Computed values

amorphous SiO2 with 4.1 OH per nm², tetrakis(dimethylamido)molybdenum adsorbed on a full inhibitor layer of (dimethylamino)trimethylsilane (bound by SiMe3(NMe2) + H* → SiC3H9* + C2H7N; 2.8 per nm²), less one molecule per cell,, 1.45 nm² cell by optB88-vdW//r2SCAN+rVV10 (remark: not checked against measurements; one patch of a glass that a learned potential made; the slab has a lower form) => non-dissociative adsorption energy (negative if bound) -0.95 eV
amorphous InGaZnO4 with a low mass density of 5.53 g cm⁻³, Ga atom (bonded to 4 O at 1.80 to 1.90 Å) (the lower in coupling of 2 such), defect-free quenched configuration #1 by LAK on r2SCAN geometries (remark: such values missed their lab check; a learned potential made the glass) => ⁷¹Ga quadrupole coupling constant (C_Q) -22.6 MHz